Computed values

Q: What does r2SCAN+rVV10 give for 1L-HfSe2/1L-MgAl2Se4?
A: The interface binding energy is 12.5 meV/Å^2, the interlayer spacing is 3.55 Å and the interface dipole energy is 0.0890 eV.

Task: estimate the r2SCAN+rVV10 result for 1L-PtTeSe/1L-WSSe.
Answer: interface binding energy 16.3 meV/Å^2, interlayer spacing 3.47 Å and interface dipole energy 0.150 eV

Task: estimate the r2SCAN+rVV10 result for 1L-WTeS/1L-MoTe2.
Answer: interface binding energy 17.7 meV/Å^2, interlayer spacing 3.60 Å and interface dipole energy 0.126 eV

Q: What does r2SCAN+rVV10 give for 1L-Ca(OH)2/1L-SiH?
A: The interface binding energy is 7.98 meV/Å^2, the interlayer spacing is 1.62 Å and the interface dipole energy is -0.0742 eV.

Task: estimate the r2SCAN+rVV10 result for 1L-InOCl/1L-antimonene.
Answer: interface binding energy 9.01 meV/Å^2, interlayer spacing 3.60 Å and interface dipole energy 0.0657 eV

Q: What does r2SCAN+rVV10 give for 1L-SnS2/1L-PtTe2 (remark: unreliable, as it has next to no gap)?
A: The interface binding energy is 13.5 meV/Å^2, the interlayer spacing is 3.60 Å and the interface dipole energy is 0.111 eV.

Q: What does r2SCAN+rVV10 give for MoSi2N4 on MoSe2?
A: The interface binding energy is 18.9 meV/Å^2, the interlayer spacing is 3.39 Å and the interface dipole energy is -0.147 eV.

Q: What does r2SCAN+rVV10 give for 1L-PtTeS/1L-Mo0.75W0.25Te2 (remark: unreliable, as it has next to no gap)?
A: The interface binding energy is 18.1 meV/Å^2, the interlayer spacing is 3.42 Å and the interface dipole energy is 0.614 eV.

Q: What does r2SCAN+rVV10 give for 1L-MoSeTe/1L-ZrSe2 (remark: unreliable, as it has next to no gap)?
A: The interface binding energy is 15.9 meV/Å^2, the interlayer spacing is 3.66 Å and the interface dipole energy is -0.260 eV.

Task: estimate the r2SCAN+rVV10 result for MoSi2N4 on MoTe2.
Answer: interface binding energy 18.7 meV/Å^2, interlayer spacing 3.63 Å and interface dipole energy -0.144 eV

Q: What does r2SCAN+rVV10 give for 1L-InSe/1L-MoS2?
A: The interface binding energy is 14.3 meV/Å^2, the interlayer spacing is 3.49 Å and the interface dipole energy is -0.00838 eV.

Task: estimate the r2SCAN+rVV10 result for 1L-SnO/1L-HfNCl.
Answer: interface binding energy 10.3 meV/Å^2, interlayer spacing 3.89 Å and interface dipole energy 0.0574 eV

Task: estimate the r2SCAN+rVV10 result for 1L-WTeS/1L-Mo0.25W0.75Te2.
Answer: interface binding energy 17.8 meV/Å^2, interlayer spacing 3.60 Å and interface dipole energy 0.135 eV

Q: What does r2SCAN+rVV10 give for 1L-LaOI/1L-HfS2?
A: The interface binding energy is 11.5 meV/Å^2, the interlayer spacing is 3.55 Å and the interface dipole energy is -0.0810 eV.

Q: What does r2SCAN+rVV10 give for WTe2 on PdS2?
A: The interface binding energy is 16.8 meV/Å^2, the interlayer spacing is 3.48 Å and the interface dipole energy is -0.0724 eV.

Q: What does r2SCAN+rVV10 give for LaOCl on MoSi2N4?
A: The interface binding energy is 14.8 meV/Å^2, the interlayer spacing is 3.25 Å and the interface dipole energy is 0.0124 eV.

Task: estimate the r2SCAN+rVV10 result for 1L-ZrSe3/1L-phosphorene.
Answer: interface binding energy 17.2 meV/Å^2, interlayer spacing 3.55 Å and interface dipole energy -0.114 eV

Task: estimate the r2SCAN+rVV10 result for 1L-MoSTe/1L-PtSe2.
Answer: interface binding energy 16.7 meV/Å^2, interlayer spacing 3.67 Å and interface dipole energy -0.251 eV

Q: What does r2SCAN+rVV10 give for 1L-phosphorene/1L-PtSe2?
A: The interface binding energy is 18.4 meV/Å^2, the interlayer spacing is 3.38 Å and the interface dipole energy is -0.0383 eV.

Q: What does r2SCAN+rVV10 give for 1L-WSTe/1L-WSe2?
A: The interface binding energy is 18.1 meV/Å^2, the interlayer spacing is 3.74 Å and the interface dipole energy is -0.0812 eV.

Q: What does r2SCAN+rVV10 give for 1L-MoS2/1L-WSeTe?
A: The interface binding energy is 18.0 meV/Å^2, the interlayer spacing is 3.64 Å and the interface dipole energy is 0.141 eV.

Task: estimate the r2SCAN+rVV10 result for 1L-In2Se3-tet/1L-HfNI.
Answer: interface binding energy 13.5 meV/Å^2, interlayer spacing 3.67 Å and interface dipole energy 0.0727 eV

Task: estimate the r2SCAN+rVV10 result for BiOCl on PdS2.
Answer: interface binding energy 12.8 meV/Å^2, interlayer spacing 3.18 Å and interface dipole energy -0.0558 eV

Task: estimate the r2SCAN+rVV10 result for 1L-GeI2/1L-MoSe2.
Answer: interface binding energy 13.0 meV/Å^2, interlayer spacing 3.66 Å and interface dipole energy -0.0635 eV

Q: What does r2SCAN+rVV10 give for 1L-PdSe2/1L-WSeTe?
A: The interface binding energy is 16.4 meV/Å^2, the interlayer spacing is 3.51 Å and the interface dipole energy is 0.176 eV.

Q: What does r2SCAN+rVV10 give for WSeS on PtTe2?
A: The interface binding energy is 15.8 meV/Å^2, the interlayer spacing is 3.58 Å and the interface dipole energy is 0.0846 eV.

Task: estimate the r2SCAN+rVV10 result for 1L-BN/1L-PtSe2.
Answer: interface binding energy 15.5 meV/Å^2, interlayer spacing 3.49 Å and interface dipole energy -0.198 eV

Task: estimate the r2SCAN+rVV10 result for 1L-MoTe2/1L-MgPSe3.
Answer: interface binding energy 14.2 meV/Å^2, interlayer spacing 3.79 Å and interface dipole energy 0.0515 eV

Q: What does r2SCAN+rVV10 give for 1L-MoSe2/1L-ZrSSe?
A: The interface binding energy is 15.6 meV/Å^2, the interlayer spacing is 3.49 Å and the interface dipole energy is -0.0860 eV.

Q: What does r2SCAN+rVV10 give for 1L-SiH/1L-GeH?
A: The interface binding energy is 5.35 meV/Å^2, the interlayer spacing is 1.97 Å and the interface dipole energy is -0.0256 eV.